Calculated properties

formula  space group  case  theory  remark  energy of formation [eV per atom]
intermetallic Co7Ni  Fm-3m, No. 225  -  revTPSS  doubtful: it includes the strain energy of another functional's geometry  0.02
intermetallic Cu4PdSn  C2, No. 5  -  DFT-PBEsol  -  -0.10
copper zinc arsenide CuZnAs  P63mc, No. 186  -  SCAN+rVV10  doubtful: it includes the strain energy of another functional's geometry  -0.06
ScPt2Cd  Fm-3m  -  DFT-r2SCAN  -  -0.90
Hf3AuN  Pm-3m  -  rev-vdW-DF2  doubtful: it includes the strain energy of another functional's geometry  -1.09
Sr2RhFeSi2  P-4m2  -  DFT-r2SCAN  -  -0.51
Sr2LiAgIn4Sn2  Amm2, No. 38  -  r2SCAN+SOC  -  -0.46
lanthanum yttrium bismuth telluride La2YBiTe2  Imm2, No. 44  -  DFT-r2SCAN  -  -1.59
vanadium chromium germanide V6CrGe  Pm-3, No. 200  -  MACE-MPA-0 (machine-learned potential)  -  -0.17
W2IrPt  Pmmm  -  DFT-PBEsol  -  -0.27
intermetallic ZrPd2Al  P63/mmc, No. 194  -  DFT-PBEsol  -  -0.85
intermetallic CrCoCuSn  P4/nmm, No. 129  -  MS1  doubtful: it includes the strain energy of another functional's geometry  0.03
CaAgAuSiTe3Se  P1, No. 1  -  SCAN  doubtful: it includes the strain energy of another functional's geometry  -0.55
intermetallic Ta4Ti3  P6/mmm, No. 191  -  PET-MAD-S 1.6 (machine-learned potential)  -  0.12
calcium aluminum niobium oxide Ca2AlNbO6  Fm-3m, No. 225  -  DFT (LDA)  doubtful: it includes the strain energy of another functional's geometry  -3.35
Cr3Ru4Zn  R-3m  -  PET-OMat-S (machine-learned potential)  -  0.09
intermetallic Rh2Ga2Sn  P-3m1, No. 164  -  PET-OMAD-S (machine-learned potential)  -  -0.49
Hf3CN2  C2/m, No. 12  C2/m order with 44% unlike pairs  PET-OMat-S (machine-learned potential)  -  -1.59
titanium molybdenum nitride TiMoN2  P63/mmc, No. 194  -  PET-OMat-S (machine-learned potential)  -  -1.05
tungsten titanium tin selenide WTiSn2Se8  C2/m, No. 12  -  DFT-HSE06  doubtful: it includes the strain energy of another functional's geometry  -0.51
hafnium diarsenide (HfAs2)  Pnma, No. 62  -  LAK  doubtful: it includes the strain energy of another functional's geometry  -0.68
rubidium silver hydride Rb3AgH4  Imm2, No. 44  -  PET-OMat-S (machine-learned potential)  -  -0.09
titanium cobalt iridium silicide Ti3CoIr2Si3  P3m1, No. 156  -  DFT-r2SCAN  -  -0.46
ordered Cs0.5Li1.5S  P-4m2, No. 115  -  DFT-HSE06  -  -0.98
intermetallic Mo2CrMn3  R-3m, No. 166  -  DFT (LDA)  doubtful: it includes the strain energy of another functional's geometry  -0.05
intermetallic RuNi3Cu4  P-4m2, No. 115  -  DFT-r2SCAN  doubtful  0.13
intermetallic Zr3Mo5  Im-3m, No. 229  -  SevenNet-l3i5 (machine-learned potential)  -  0.00
Heusler MnIr2Ga  -  -  MACE-MPA-0 (machine-learned potential)  -  -0.37
lead bismuth zirconium oxide PbBi2ZrO6  R3, No. 146  -  DFT-PBEsol  -  -1.87
barium zinc germanide Ba2Zn2Ge  C2/c, No. 15  -  PET-OMAD-S (machine-learned potential)  doubtful: it relaxed to a cell whose proportions differ from the given one's by over 8%  -0.27
intermetallic NbRu5PtAl5  I-4m2, No. 119  -  SevenNet-l3i5 (machine-learned potential)  -  -0.75
lithium orthothiostannate (Li4SnS4)  I-42m, No. 121  -  DFT-r2SCAN  -  -1.13